Calculated properties

Task: estimate the DFT (LDA) result for trigonal SnPb2Si3Ge6(10-10) surface (P31m, #157) (film thickness 12.4 Å) (remark: doubtful: it includes the strain energy of another functional's geometry).
Answer: surface energy γ 0.79 J/m2

Task: estimate the DFT-PBE result for the (100) surface of Ga2AlSb3 (Imm2) (4.4 Å film).
Answer: surface energy γ 0.39 J/m2